First-principles data

bare Co(0001) surface, surface Co atom (bonded to 9 Co, and to Cl of the adsorbate; level with the adsorbate-free surface's top heavy atom; one of 11 alike) beside reacted SnCl4 (split into Sn (on Co) and 4 × Cl (on Co)), at a coverage of 1.19/nm²
functional: RPBE ΔSCF on r2SCAN+rVV10 geometries
remark: its lab check passed, but had no case like this; other products may be lower; about the mean of a spin-split line
XPS chemical shift of Co 2p3/2 from the substrate component: -0.21 eV